- (110) H1 Li1 Te1 surface [#26], 3.7 Å thick: DFT (PBEsol) electron affinity χ 2.11 eV
- lanthanum yttriate (LaYO$_{3}$) [#148]: DFT-LDA formation energy -3.79 eV per atom
- ytterbium dibromide (YbBr$_{2}$) [#58], (010) surface, 6.8 Å thick: HSE06 hybrid DFT (remark: 4f levels left out) electron affinity χ 2.52 eV
- 6R-tantalum(IV) selenide [#160], Ti$_\text{Ta}$ center (site 1 of 2), substitution level 1/8: r2SCAN+rVV10 (remark: doubtful: it includes the strain energy of another functional's geometry) ΔE$_{sub}$ -1.32 eV
- (100) Pb3 Se2 Sn2 Te3 surface [#12], 12.7 Å thick: HSE06 hybrid DFT electron affinity χ 3.87 eV
- Cs2SnHg2Te4 [C2/m]: HISS+SOC calculated E$_{gap}$ 0.89 eV
- PdSe6I2 [P-1]: rVV10 formation energy -0.18 eV per atom
- vanadium copper oxide (VCu$_{3}$O$_{6}$) [#36], (110) surface, 13.2 Å thick: HSEsol electron affinity χ 5.74 eV